| Compound | Case | Functional | Shortest carbon–ruthenium distance, from the molecule to the surface [Å] | Minimum adsorbate–surface Ru–Ru distance [Å] | z(Ru, precursor) − z(top heavy atom, undisturbed layer) [Å] | net molecular charge in the adsorbed state (Bader partitioning) [e] |
|---|---|---|---|---|---|---|
| bare (0001) face of ruthenium | bis(2,4-dimethylpentadienyl)ruthenium adsorbed on a full inhibitor layer of aniline (bound by aniline → C6H6N* + ½ H2; 1.9 per nm²), less one molecule per cell,, 1.57 nm² periodic slab model | r2SCAN+rVV10 | 2.17 | 2.63 | 0.1 | -0.94 |